First-principles data

- La2Te5 (lanthanum telluride) (No. 63): r2SCAN+rVV10 ρ 6.77 g/cm³, energy above the convex hull of competing phases 0 meV atom⁻¹, E_coh 4.42 eV per atom, electronic density of states at the Fermi level N(EF) 0.18 per eV per atom